DFT results

[LAK on r2SCAN geometries] reduced-density amorphous InGaZnO4 (ρ = 5.53 g cm⁻³), O atom (bonded to 1 In, 1 Ga and 1 Zn at 1.85 to 2.10 Å), defect-free, quenched sample 3 (remark: such values missed their lab check; a learned potential made the glass): ¹⁷O quadrupolar coupling constant C_Q = 5.05 MHz